DFT results

At the hybrid DFT (HSE06) level, the Hf-vacancy pair (Hf_Al–V_Al) in alpha-aluminum oxide (charge -3, spin 1/2, about C1 symmetry, nucleus: Al with 6 O at 1.86 to 1.95 Å, part of the defect, 3.58 Å from the atom with the most spin) (remark: the isotropic part lacks core polarization) shows a principal ²⁷Al hyperfine value (smallest in size) of 6.60 MHz, a principal ²⁷Al hyperfine value (middle in size) of 6.75 MHz and a principal ²⁷Al hyperfine value (largest in size) of 8.37 MHz.